Calculated properties

Within HSE06 hybrid DFT, SrAl(HF2)F4 (C2) is found to have a theoretical electronic band gap of 9.26 eV.

LiMg2InS4 (P2/m) was studied in r2SCAN meta-GGA, where its mh* along the heaviest direction equals 1.60 m_e, its separation ΔE between the top valence band and the next lower band at the hole band edge equals 0.57 eV, its minimum same-k energy spacing from the lowest conduction band to the next near the conduction band minimum equals 3.36 eV, its smallest separation ΔE_min to the next band for near-edge hole states equals 0.00 eV, its absolute CBM offset between spin channels equals 0.00 eV and its energy separation between the VBM and the opposite-spin valence band edge equals 0.00 eV.

ScPdGa (Pnma) was studied in r²SCAN, from the optical spectrum, where its Drude plasma frequency equals 4.65 eV.

Within HSE06 hybrid DFT, CuTe2Cl (P2_1/c) is found to have a theoretical electronic band gap of 1.19 eV. In the lab, it shows an optical gap of 1.2 eV (single crystal, 298 K, spectral reflectance).

Hg2NbCl7 (Cc) was studied in r²SCAN+rVV10, where its volume equals 26.6 Å3/atom.

cubic Laves phase LuAl2 was studied in r2SCAN meta-GGA, where its magnetization M equals 0.00 Bohr magnetons per atom.

Within r2SCAN meta-GGA, Pt2CuZn (P4/mmm) is found to have a volume of 13.8 Å3/atom.

Within r2SCAN meta-GGA, HgTaVO6 (Cm) is found to have an electronic dielectric constant of 5.24.